Calculated properties

crystal  symmetry  measured  method  result
SbSc6Se3  P2_1/m  -  r²SCAN  computed band gap 0.00 eV
MgTiZnIn  Pmmm  -  r²SCAN  volume 18.1 Å³ per atom
As4SnTe7  P-3m1  -  r²SCAN+rVV10  field gradient Vzz (Sn) 0.30 ×10²¹ V/m²; field gradient's asymmetry (Sn) 0.00
CaGe6Ni4  I-42m  -  r²SCAN  electrons per atom (filled shells, Ni 3d) 8.9; band centre from the Fermi level (filled shells, Ni 3d) -2.70 eV; electrons per atom (filled shells, Ge 4s) 1.5; band centre from the Fermi level (filled shells, Ge 4s) -9.02 eV; electrons per atom (filled shells, Ge 4p) 2.9; band centre from the Fermi level (filled shells, Ge 4p) -3.97 eV
Cu14ZnGa  Amm2  -  r²SCAN  states at the Fermi level 0.31 per eV per atom
GeSeY  I4/mmm  -  r²SCAN  wavelength (dip in reflectance) 420 nm; reflectance (dip in reflectance) 31 %
CoNiSi4Th2  Amm2  -  r²SCAN  resistivity times mean free path along worst axis 26.4 ×10⁻¹⁶ Ω m²
Ba2Bi2In15  R-3m  -  r²SCAN  unscreened plasma energy of free electrons 4.38 eV; least unscreened plasma energy over polarisations 4.15 eV; lowest plasmon 10.75 eV; plasmonic quality −ε1/ε2 at 633 nm 0.95; sunlight absorbed by an opaque piece 21 %; daylight through a 10 nm film 15 %
Cd2Fe3O8  C2  -  r²SCAN+U  nearest neighbours (Fe–O) 1.82 Å; nearest neighbours (Cd–O) 2.21 Å
BrGaTe  Cmc2_1  BrGaTe (phase not stated): density = 4.83 g/cm³  r²SCAN+rVV10  shear modulus 13.6 GPa; Young's modulus 33.5 GPa; Poisson ratio 0.23; density 4.97 g/cm³; hydrostatic bulk modulus 18.2 GPa; universal anisotropy index 2.2
Cu2La5Pt  I4/mcm  -  r²SCAN  nearest neighbours (Cu–Cu) 2.41 Å; nearest neighbours (La–Cu) 2.95 Å; nearest neighbours (La–Pt) 3.17 Å
Ba2CaCuNi2F14  C2/c  -  r²SCAN+U  largest spin moment within a sphere 0.93 μB; mean spin splitting in the top 1 eV of filled states 0.011 eV; mean spin splitting in the bottom 1 eV of empty states 0.019 eV; best other order less best altermagnet 0.1 meV per magnetic atom